{"compound": "AsGaIn2P2", "space_group": "#8", "system": "(010) surface plane, 4.1 Å film", "method": "DFT (r2SCAN)", "surface energy σ [J m-2]": 0.6}
{"compound": "BaBiLi", "space_group": "#129", "method": "r2SCANh", "computed widest DOS gap near the Fermi level EF [eV]": 0.900, "computed HOMO-LUMO energy gap ΔEHL [eV]": 0.900}